Computed values

rev-vdW-DF2 gives AlHF₂ on Al/Ni-terminated NiAl(110) a nearest-neighbour Al_ads–Ni_surf distance of 2.41 Å, a shortest bond from adsorbate Al to surface Al of 2.74 Å, a nearest-neighbour F_ads–Al_surf distance of 1.93 Å, a nearest-neighbour H_ads–Ni_surf distance of 1.55 Å, a longest intra-adsorbate Al-F bond length of 1.80 Å and a d_Al–H of the adsorbed species of 1.88 Å. optB88-vdW//rev-vdW-DF2 predicts that an adlayer of atomic Cl on Si-terminated C49-TiSi2(021) (axes a < c < b) (1.36 nm² cell) (remark: not checked against measurements; the surface itself rearranges; may be far too high, as forms that rebuild the surface were set aside) has an E_form per adsorbate (mean, 12.5 nm⁻², Cl₂(g) reference) of -1.72 eV. RPBE//rev-vdW-DF2 predicts that F(ads) on Ir(111) predosed with F to 13.6 atoms per nm² (in-plane cell area 1.03 nm²) (remark: the same calculation in rev-vdW-DF2 missed its lab check on clean surfaces) has a surface binding energy of the adsorbate, Eb (negative if bound) of -2.92 eV and a change in adsorbate binding energy from the clean surface (positive = weakened, negative = strengthened) of 0.27 eV. ωB97M(2) with measured sublimation enthalpies and rev-vdW-DF2's formation energy of the solid gives the reaction Ta(CH3)3Cl2(g) + 5 Al(CH3)3(g) → Al3Ta(s) + 3/2 Al(CH3)2Cl(g) + 1/2 AlCl(g) + 15 CH3(g) (remark: the same calculation in ωB97M-V missed its lab check) a reaction enthalpy ΔH at T = 298 K of 24.46 eV. transition-state theory with Eckart tunneling on ωB97M-V//ωB97X-D3(BJ) predicts that the gas-phase reaction Ti(N(CH3)2)4 + Si(OH)(NH2)3 → Ti(OSi(NH2)3)(N(CH3)2)3 + HN(CH3)2 (second reactant: a molecular model of a silanol on nitride; surface modeled: silicon nitride) (remark: not checked against measurements; overstated, as the saddle lies below the reactants) has a log10 of the fraction of collisions leading to reaction at 100 °C (high-pressure limit) of -5.2, a log10 of the fraction of collisions leading to reaction at 200 °C (high-pressure limit) of -5.7, a log10 of the fraction of collisions leading to reaction at 300 °C (high-pressure limit) of -6.0 and a log10 of the fraction of collisions leading to reaction at 400 °C (high-pressure limit) of -6.2. r2SCAN with HSE06 band edges predicts that hafnium replacing aluminum (Hf(Al)) in Al₇InN₈ (Cm, #8) (chemically ordered alloy, 4b position with a first shell of 4 N at a mean radius of 1.89 Å, each μ fixed at its elemental-phase value) (remark: a lower state may be missing; not checked against measurements) has a midgap formation energy of 0.03 eV and a thermodynamically stable charge state at EF = E_VBM + Eg/2 of 1 e. HSE06-D3(BJ)//r2SCAN+rVV10 gives the etch step NF3(g) → 2 F (each on 1 W) + NF (on 1 O) (NF3 breaking its N-F bond) on bare monoclinic WO3(001) (1.08 nm² cell) (remark: not checked against measurements) a ΔE_ads before reaction (negative if bound) of -0.34 eV and an energy of reaction, separated reactants to product of -1.44 eV. PBE0-D3(BJ)//ωB97X-D3(BJ) predicts that gaseous TaO(OMe)3 (name: trimethoxooxotantalum) (remark: not checked against measurements) has an IE_v of 9.81 eV and an adiabatic ionization energy (AIE) of 9.17 eV.